DFT results

Q: What does r²SCAN+rVV10 shifted to the HSE06 gap give for MgSe4Tl2U in P2/m?
A: The computed onset above band gap is 0.48 eV, the onset of direct absorption at 10 per μm is 2.58 eV, the direct absorption at 589 nm is 0.59 per μm and the efficiency of an ideal solar cell 0.5 μm thick by direct absorption is 15.3 %.

Q: What does r²SCAN+rVV10 shifted to the HSE06 gap give for Cs2PrSe4Sm in P2/m?
A: The refractive index at long wavelengths is 2.29, the electronic permittivity is 5.25, the refractive index at 589 nm is 2.45, the birefringence at long wavelengths is 0.092, the birefringence at 589 nm is 0.132 and the onset of direct absorption at 1 per μm is 3.06 eV.

Task: estimate the r²SCAN+U result for AgAsO5V in C2/c.
Answer: mean Bader basin volume (Ag) 17.2 Å³, mean Bader basin volume (V) 7.0 Å³, mean Bader basin volume (As) 7.5 Å³ and mean Bader basin volume (O) 12.8 Å³

Task: estimate the r²SCAN+rVV10 result for C12H11Cl2N3Zn in P-1.
Answer: nearest neighbours (N–H) 1.01 Å, nearest neighbours (C–H) 1.08 Å, nearest neighbours (C–N) 1.30 Å, nearest neighbours (Zn–N) 2.03 Å and nearest neighbours (Zn–Cl) 2.20 Å

Task: estimate the HSE result for F4FeH12N3O6P2 in P21/m.
Answer: sizes of the largest moments within atomic spheres (Fe) 4.07 μB and sizes of the largest moments within atomic spheres (F) 0.13 μB

Task: estimate the r²SCAN result for Se5Y6Zn in C2/m (remark: metallic, and in good metals electrons carry most of the heat).
Answer: bulk over shear modulus 1.61, longitudinal sound speed 4.87 km/s, transverse sound speed 2.84 km/s, mean sound speed 3.15 km/s, Debye temperature 324 K and minimum lattice thermal conductivity 0.70 W/(m K)

Task: estimate the r²SCAN result for the 119Sn Mössbauer spectrum of Y4SnGeC in Cmcm.
Answer: isomer shift against CaSnO3 or SnO2 (Sn) 1.73 mm/s, quadrupole splitting (Sn) 0.68 mm/s, field gradient Vzz (Sn) -8.20 ×10²¹ V/m² and field gradient's asymmetry (Sn) 0.01

Task: estimate the r²SCAN+U+rVV10 result for Cl2CrCs2F4 in I4/mmm.
Answer: site moments (Cr) 1.61 μB